1. TiTa5 (P21/m), (010) surface, 9.2 Å film: HISS (remark: doubtful: it includes the strain energy of another functional's geometry) E_surf 2.66 J m-2
2. ordered Si0.75Ge0.25 (Fmm2): DFT (PBEsol) average volume per atom 22.0 A^3/atom
3. rhombohedral LaGaO3 (R-3c), phosphorus at the oxygen position, 4.17% P: HSE06 hybrid DFT (remark: doubtful) calculated ε(lowest unoccupied) − ε(highest occupied) 1.222 eV
4. LaFeSi3 (I4mm), neutral Fe interstitial, 25-atom cell: r2SCAN meta-GGA maximum host-atom displacement 0.345 Å
5. Mg4La2PtCu (Amm2): OFR2 formation energy per atom -0.45 eV atom⁻¹
6. NbPt2, film, in (110) orientation,, about 10 Å thick, with Hf for the outermost Nb: r2SCAN meta-GGA DOS within ~0.2 eV of EF 0.483 states/eV per atom
7. chalcopyrite ZnSnAs2 (I-42d), Hf substituting for Sn, 1 in 8: PBE0 calculated largest energy gap near the Fermi level 1.627 eV, calculated ε(lowest unoccupied) − ε(highest occupied) 1.627 eV [observed: undoped ZnSnAs2 (I-42d): band gap = 0.73 eV]
8. Al6NAsSb4 (C2): DFT (PBEsol) DOS within ~0.4 eV of EF 0.186 states/eV per atom
9. Zr10Si7 (P-31m): r2SCAN meta-GGA DOS within ~0.4 eV of EF 0.566 states/eV per atom
10. V3Mo4 (R-3): r2SCAN+SOC DOS within ~0.4 eV of EF 0.720 states/eV per atom
11. TiMoSe2Te2 (P3m1), S substituting for Se (site 4 of 4), 1 in 12: r2SCAN+rVV10 DOS within ~0.4 eV of EF 0.404 states/eV per atom
12. CaNi5Al7 (C2), Ga substituting for Al (next to 6 Al and 4 Ni), 1 in 14: r2SCAN meta-GGA cell length a 9.914 Å, lattice constant b 8.436 Å, length of lattice vector c 4.957 Å, average bond length at the dopant site (10 nearest neighbors) 2.602 Å, relative change in mean atomic volume -0.149 %
13. LaScPd2Ga2, film, in (10-10) orientation,, about 12 Å thick, with Zn for the outermost Ga: HSE06 hybrid DFT work function 4.11 eV
14. ZnIn6GeN8 (Pm), cadmium at the indium position (site 6 of 6), 1 in 12: PET-OMat-S (machine-learned potential) substitutional energy 1.74 eV
15. LiFeMoO4Cl (P21/m), silver at the iron position, 1 in 4: r2SCAN meta-GGA cell length a 5.066 Å, lattice constant b 6.954 Å, length of lattice vector c 7.113 Å, average bond length at the dopant site (4 nearest neighbors) 2.333 Å, relative change in mean atomic volume 3.062 %
16. Mg6SeSTe4 (Cm): rMS-RPBEl calculated bandgap 2.58 eV